Computed values

Q: What does rMS-RPBEl give for CoRhCl<sub>6</sub> [R-3]?
A: The N(E) within ~0.2 eV of E<sub>F</sub> is 0.758 states/eV per atom, the spin polarization P close to the Fermi level is -36.62 % and the largest atomic spin magnetic moment is 2.609 μ_B.